LiTeO3F [C2/m]; r2SCAN+D3(BJ); density 3.961 g/cm³; mean distance to the nearest neighbour 1.826 Å; lattice constant a 9.668 Å; lattice constant b 7.821 Å; β of the conventional cell 91.79 °; mean distance from Te to its 4 nearest neighbours 1.817 Å
GaMn2Cr [Fm-3m, cubic], ε_biax = +2.4% in the (001) plane; r2SCAN (remark: doubtful: the run may have ended in a false, metastable or unconverged electronic or spin state); density 6.249 g/cm³; mean distance to the nearest neighbour 2.714 Å; shortest distance from Ga to its first shell of neighbours 2.714 Å; longest distance from Ga to its first shell of neighbours 2.714 Å; strain normal to the (001) plane -0.684 %